{"compound": "non-crystalline In-Zn oxide of metal composition In:Zn = 2:1", "system": "In atom (bonded to 6 O; 3.04 Å from the defect) at an O vacancy holding one H (charge -1; as H on metal; the missing O was bonded to 3 In; nearest metals In at 1.8 Å, In at 2.1 Å, In at 2.7 Å, In at 3.5 Å and In at 3.6 Å)", "method": "r2SCAN", "remark": "such values missed their lab check, which had only other elements; a learned potential made the glass; it may ionize in a larger cell; metals trap two of the electrons, and in HSE06 such forms are almost never as stable as charge +1", "¹¹⁵In C_Q [MHz]": -243, "EFG tensor asymmetry": 0.55}